Calculated properties

We ran r2SCAN meta-GGA on LaWN3 (space group Ama2) and found that its hole mass along the a-axis is 0.53 m₀, its hole mass parallel to the c-axis is 2.2 m₀ and its m*h,b is 4.4 m₀.